First-principles data

r²SCAN gives PtNi2Cu4 in R3m, #160 a density of states within about 0.4 eV of the Fermi level of 0.684 states/eV per atom and a largest spin moment on one atom of 0.379 μB.
MS-B86bl gives an Er atom occupying an Y lattice site in Y2HfP3 in P-3m1, #164 (1 in 8) a density of states within about 0.4 eV of the Fermi level of 0.361 states/eV per atom, a spin polarisation near the Fermi level of -37.07 %, a net spin moment of the cell of 2.74 μB and a largest spin moment on one atom of 2.701 μB.
mTASK predicts that Sr2CuSi in R3m, #160 has a density of states within about 0.4 eV of the Fermi level of 0.425 states/eV per atom.
GGA-PBEsol gives ZrTi2V3C6 in C2/m, #12 (remark: doubtful: it relaxed to a cell whose proportions differ from the given one's by over 8%) a density of states within about 0.4 eV of the Fermi level of 0.400 states/eV per atom.